We ran DFT-LDA on the point defect W_Nb in Cs2AgNbSe4 (space group Fddd) (1 out of 4) (remark: doubtful: it includes the strain energy of another functional's geometry) and found that its substitution energy is 2.8 eV.

We ran DFT-LDA on the point defect Cl_Se in Nb5Se4 (space group I4/m) (1 out of 12) (remark: doubtful: it includes the strain energy of another functional's geometry) and found that its substitution energy is 0.5 eV.